Calculated properties

At the r2SCAN+rVV10 level, Mg5CrAs4 (space group #24) shows a largest site-resolved magnetic moment of 3.51 μB, a saturation magnetization of 0.20 T, an absolute DOS spin polarization at E_F of 100 % and an energy advantage of parallel spin alignment over the best alternative arrangement of 52 meV per magnetic atom.
At the r2SCAN meta-GGA level, GeTcO4 (space group #13) shows a calculated energy band gap of 1.39 eV.